Simulation summary

Al6Ni3Co2Ru (1 0 0) (space group P2/m), 6.0 Å thick film / r2SCAN (remark: doubtful: the cell isn't fully relaxed) / density of states N(E) averaged over approximately E_F ± 0.2 eV: 0.526 states/eV per atom / spin polarization around the Fermi energy: -12.26 % / maximum site-projected spin moment: 1.269 μ_B
Pt3Ca4 (10-11) (space group R-3m), 12.4 Å thick film / r2SCAN+SOC / density of states N(E) averaged over approximately E_F ± 0.2 eV: 0.416 states/eV per atom
GaZnTiHf (1 0 0) (space group I-4m2), 6.2 Å thick film / r2SCAN+SOC / density of states N(E) averaged over approximately E_F ± 0.2 eV: 1.064 states/eV per atom
Cu7Au6 (10-11) (space group R-3m), 4.2 Å thick film / LDA (remark: doubtful) / density of states N(E) averaged over approximately E_F ± 0.2 eV: 0.281 states/eV per atom